rev-vdW-DF2 on r2SCAN+rVV10 geometries run on one Rh atom on free-standing graphene with a divacancy whose 4 rim atoms each carry one H (remark: not checked against measurements; leaving the opening costs more) finished: barrier to pass through the sheet from its deepest site = 0.95 eV
B2GP-PLYP-D3(BJ)//ωB97X-D3(BJ) run on gas-phase dissociative ionization e⁻ + HfMe(OMe) → Hf(OMe)⁺ + CH3 + 2 e⁻ (remark: not checked against measurements) finished: thermochemical threshold energy at 0 K = 8.95 eV
r2SCAN on HSE06 geometries run on InGaZnO4 (P2/m), Tc on Ga's site, Ga and Zn ordered in rows, charge +3, spin 1/2, about Cs symmetry, nucleus: In with 6 O at 2.11 to 2.37 Å, 3.7 Å from the atom with the most spin, mean of 2 alike (remark: the isotropic part lacks core polarization) finished: isotropic ¹¹⁵In hyperfine coupling a = 12.4 MHz, axial ¹¹⁵In hyperfine coupling b (A∥ = a + 2b) = 1.20 MHz
r2SCAN run on H at an interstitial site in amorphous In-Ga-Zn oxide (In:Ga:Zn = 1:4:1 at. ratio), charge -1, as a hydroxyl whose O is bonded to Ga at 1.96 Å, In at 2.26 Å, with the next O 1.68 Å from H (remark: a learned potential made the glass; this method's wavenumbers just missed their lab check) finished: harmonic O-H stretch wavenumber = 3125 cm-1, O-H bond length = 0.993 Å, Bader charge of H = 0.62 e
r2SCAN run on cubic RuAl (Pm-3m, #221), [001](110) slip, under 2% compressive biaxial strain in the plane (remark: not checked against measurements; this method probably overstates the magnetism) finished: unstable stacking fault energy (relaxed only along the normal) = 1024 mJ/m², fraction of the slip at the energy's maximum (relaxed only along the normal) = 0.5, greatest restoring stress (relaxed only along the normal) = 16.74 GPa
ωB97M-V/C-PCM//B3LYP-D4 with no outer waters and a literature proton hydration energy run on reaction [GeF3(OH)(H2O)2](aq) ⇌ [GeF3(OH)2]⁻(aq) + H2O + H⁺(aq) (remark: the same calculation in ωB97M-V/SMD missed its lab check) finished: pKa at 25 °C = -7.1
r2SCAN run on O-site F dopant in amorphous InGaZnO (In/Ga/Zn = 5/1/6), at an O site originally bonded to Zn at 1.99 Å, In at 2.05 Å, Zn at 2.12 Å, In at 2.31 Å, Fermi level at the conduction band minimum, against ½F2 and ½O2 (remark: a learned potential made the glass; not checked against measurements; one site in one model) finished: formation energy (charge +1) = -1.63 eV
optB88-vdW//rev-vdW-DF2 run on (130) orthorhombic ScSi surface (Cmcm, #63), outer planes as cut: Si/Sc/Sc/Si at depths of 0.0/0.4/0.8/1.2 Å, axes: 4.0 × 9.9 × 3.7 Å (remark: not checked against measurements) finished: work function = 4.18 eV
PBEsol run on Ir_3 on ML 1T-HfS2, lowest form found, including any reaction with the surface (remark: the same calculation in r2SCAN+rVV10 missed its lab check; it reacts with the surface, and a lower structure may well be missing) finished: binding energy per atom against isolated adatoms (positive if bound) = 1.16 eV, energy per atom relative to the bulk metal = 1.07 eV, binding energy per atom against free atoms (positive if bound) = 7.31 eV
HSE06 on r2SCAN geometries run on amorphous oxide with a metal composition of In:Ga:Zn = 1:3:6, Zn atom (bonded to 5 O; 3.57 Å from the defect) at an O vacancy (charge 0; the missing O was bonded to 2 Ga and 1 Zn; nearest metals Ga at 1.3 Å, Ga at 1.3 Å, Zn at 3.0 Å, Zn at 3.0 Å and Zn at 3.5 Å) (remark: such values missed their lab check; a learned potential made the glass; includes a lasting rearrangement of the glass) finished: quadrupole coupling C_Q of ⁶⁷Zn = -25.8 MHz
r2SCAN ΔSCF on r2SCAN+rVV10 geometries run on clean TiN(100), Si atom (bonded to O and 3 C) of intact adsorbed SiMe3(OEt), coverage 0.86 per nm² (remark: not checked against measurements; the hole is probably overscreened in this small cell) finished: core-level Si 2p3/2 binding-energy shift (relative to Si bonded to O and 3 C in gaseous SiMe3(OEt), after adding the adsorbate-free surface's work function) = -0.61 eV, final-state (screening) part of the Si 2p3/2 shift (relative to Si bonded to O and 3 C in gaseous SiMe3(OEt), after adding the adsorbate-free surface's work function) = -1.64 eV
HSE06 on r2SCAN geometries run on a-Ga2O3, Ga atom (bonded to 4 O; 3.94 Å from the defect) at an O vacancy holding one H (charge +1; as H on metal; the missing O was bonded to 3 Ga; nearest metals Ga at 1.8 Å, Ga at 2.0 Å, Ga at 2.9 Å, Ga at 3.0 Å and Ga at 3.4 Å) (remark: such values missed their lab check; a learned potential made the glass) finished: quadrupole coupling C_Q of ⁷¹Ga = 25.3 MHz